Simulation summary

According to HSE06@PBE, a two-dimensional crystal of GaIn3Se4 (+4.8% in-plane uniaxial strain perpendicular to the shortest lattice vector, other dimensions fixed) has an electron affinity of 4.62 eV.